Computed values

compound; symmetry; system; method; remark; result
NbC; -; (001) surface slab, t ≈ 9 Å, outermost Nb atoms replaced with Mo; PBE; -; vacuum work function 4.1 eV
AlCu; P4/mmm; (110) surface, 4.0 Å film; RPBE+D3; -; density of states within about 0.2 eV of the Fermi energy 0.350 states/eV per atom
Ti4Cr2CN; P-3m1; -; r2SCAN; -; "density of states within about 0.4 eV of the Fermi energy 0.622 states/eV per atom; electron spin polarization in an energy window around EF 15.37 %; maximum site-projected spin moment 2.923 Bohr magnetons"
B3 BeS; -; (1 1 0) surface, 20.7 Å thick layer; HSE06@PBE; -; ionization potential (IP) 7.1 eV
Co₂PBr; No. 187; Fe at the Co position, with 25% iron; PBEsol; -; "density of states within about 0.4 eV of the Fermi energy 0.748 states/eV per atom; electron spin polarization in an energy window around EF -29.70 %; total spin moment ms of the cell 1.351 Bohr magnetons; maximum site-projected spin moment 1.430 Bohr magnetons"
MnBi₂Te₄; No. 166; -; LDA; doubtful: the gap is so narrow that the bands may be inverted; conduction-band effective mass 0.82 mₑ
galena (PbS); Fm-3m; (001) surface, 9.0 Å film; PET-MAD-S 1.6 (machine-learned potential); -; surface energy per unit area 0.3 J/m²
Ga2CS; R3m; (11-20) surface, 10.5 Å film; PBEsol; -; theoretical bandgap 1.0 eV